Simulation summary

Calculations on MgBi2Te4 [R-3m] with PET-MAD-S 1.6+D3(BJ) (machine-learned potential) yield a c44 of 21.05 GPa and a Hill-averaged Poisson ratio of 0.249.
With r2SCAN-L, we obtain for InGaAlP3 [I4mm] a mean atomic volume of 19.3 Å^3/atom.
Calculations on CoSnF6 [R-3] with PBEsol yield a polycrystalline shear modulus in the Voigt-Reuss-Hill approximation of 25.34 GPa, a Hill-averaged Young's modulus of 56.34 GPa, a c11 of 49.16 GPa, a c12 of -8.38 GPa, a c13 of 24.17 GPa and a c33 of 76.21 GPa.
Calculations on AlNaS2 [R-3m, No. 166] with HSE06 yield an average electron effective mass of 0.28 m_e.
With Stillinger-Weber (force field), we obtain for wurtzite mercury telluride (fixed CdTe cell) a bulk elastic modulus of 41 GPa. In experiments on unstrained HgTe (4-coordinated), the bulk modulus is 42.3 GPa.
With SCAN, we obtain for CsCl-type PdTi (pressurized to 5 GPa) a calculated band gap E_g of 0.00 eV.
Calculations on AuPtAs2 [P-3m1, No. 164] with HSE06 yield a mean atomic volume of 19.1 Å^3/atom.
With HSE06, we obtain for Eu2H3Br [P-3m1] (remark: doubtful: it includes the strain energy of another functional's geometry) a formation energy per atom of -1.07 eV per atom.